Calculated properties

r2SCAN+rVV10 gives BaEr2Se4 (Pnma) (at 300 K) a frequency below which phonons contribute 50% of κL in 100 nm grains of 50 cm-1 and a frequency below which phonons contribute 90% of κL in 100 nm grains of 106 cm-1. r2SCAN gives NaLuS₂ (sodium lutetium sulfide) (R3̄m, no. 166) (at 300 K) a median speed of heat-carrying phonons along the highest-κ direction of 1.6 km/s and a median heat-carrier lifetime in the most thermally conductive direction of 9.7 ps.